First-principles data

Crystal, Symmetry, Functional, Result
Sc2HfZn3, P-3m1, r2SCAN, Sc 3d contribution to N(EF) in states per eV per Sc atom 1.13; Hf 5d contribution to N(EF) in states per eV per Hf atom 1.20; Zn 3d contribution to N(EF) in states per eV per Zn atom 0.022
LiRuSn4, No. 140, r2SCAN, Ru 4d contribution to N(EF) in states per eV per Ru atom 0.47; Sn 5s contribution to N(EF) in states per eV per Sn atom 0.052; Sn 5p contribution to N(EF) in states per eV per Sn atom 0.36
SrAg5In, I-4m2, r2SCAN, Sr 4d contribution to N(EF) in states per eV per Sr atom 0.70; Ag 4d contribution to N(EF) in states per eV per Ag atom 0.043; In 5s contribution to N(EF) in states per eV per In atom 0.095; In 5p contribution to N(EF) in states per eV per In atom 0.54
Sc3Ni, No. 62, r2SCAN, Sc 3d contribution to N(EF) in states per eV per Sc atom 1.02; Ni 3d contribution to N(EF) in states per eV per Ni atom 0.33
MgIrPdIn, No. 216, r2SCAN, Ir 5d contribution to N(EF) in states per eV per Ir atom 0.55; Pd 4d contribution to N(EF) in states per eV per Pd atom 0.32; In 5s contribution to N(EF) in states per eV per In atom 0.048; In 5p contribution to N(EF) in states per eV per In atom 0.32
Zr4TaGa3, I4/mcm, r2SCAN, Zr 4d contribution to N(EF) in states per eV per Zr atom 0.90; Ta 5d contribution to N(EF) in states per eV per Ta atom 0.71; Ga 4s contribution to N(EF) in states per eV per Ga atom 0.012; Ga 4p contribution to N(EF) in states per eV per Ga atom 0.20
NbRh, Pmma, r2SCAN, Nb 4d contribution to N(EF) in states per eV per Nb atom 1.24; Rh 4d contribution to N(EF) in states per eV per Rh atom 0.44
Na2CrIr2S6, No. 12, r2SCAN, Cr 3d contribution to N(EF) in states per eV per Cr atom 0.13; Ir 5d contribution to N(EF) in states per eV per Ir atom 1.19; S 3p contribution to N(EF) in states per eV per S atom 0.39
Ti4Ni3Rh2, No. 12, r2SCAN, Ti 3d contribution to N(EF) in states per eV per Ti atom 1.04; Ni 3d contribution to N(EF) in states per eV per Ni atom 0.44; Rh 4d contribution to N(EF) in states per eV per Rh atom 0.37
BaPdGe, No. 198, r2SCAN, Ba 5d contribution to N(EF) in states per eV per Ba atom 0.21; Pd 4d contribution to N(EF) in states per eV per Pd atom 0.11; Ge 4s contribution to N(EF) in states per eV per Ge atom 0.013; Ge 4p contribution to N(EF) in states per eV per Ge atom 0.29
La4PtPSe2, P2/m, r2SCAN+rVV10, La 5d contribution to N(EF) in states per eV per La atom 1.07; La 4f contribution to N(EF) in states per eV per La atom 0.091; Pt 5d contribution to N(EF) in states per eV per Pt atom 0.14; P 3p contribution to N(EF) in states per eV per P atom 0.091; Se 4p contribution to N(EF) in states per eV per Se atom 0.059
ErFe6Ge6, P6/mmm, r2SCAN, Er 5d contribution to N(EF) in states per eV per Er atom 0.60; Fe 3d contribution to N(EF) in states per eV per Fe atom 0.52; Ge 4s contribution to N(EF) in states per eV per Ge atom 0.035; Ge 4p contribution to N(EF) in states per eV per Ge atom 0.16
La3In3Al2, No. 63, r2SCAN, La 5d contribution to N(EF) in states per eV per La atom 0.52; La 4f contribution to N(EF) in states per eV per La atom 0.044; In 5s contribution to N(EF) in states per eV per In atom 0.022; In 5p contribution to N(EF) in states per eV per In atom 0.16; Al 3p contribution to N(EF) in states per eV per Al atom 0.12
Remeika phase La3Co4Sn13, -, r2SCAN, La 5d contribution to N(EF) in states per eV per La atom 0.35; La 4f contribution to N(EF) in states per eV per La atom 0.077; Co 3d contribution to N(EF) in states per eV per Co atom 0.45; Sn 5s contribution to N(EF) in states per eV per Sn atom 0.040; Sn 5p contribution to N(EF) in states per eV per Sn atom 0.23
ScCo6Ge6, No. 189, r2SCAN, Sc 3d contribution to N(EF) in states per eV per Sc atom 0.34; Co 3d contribution to N(EF) in states per eV per Co atom 0.47; Ge 4s contribution to N(EF) in states per eV per Ge atom 0.012; Ge 4p contribution to N(EF) in states per eV per Ge atom 0.12
Ba3YMg4, P4/mmm, r2SCAN, Ba 5d contribution to N(EF) in states per eV per Ba atom 0.94; Y 4d contribution to N(EF) in states per eV per Y atom 1.18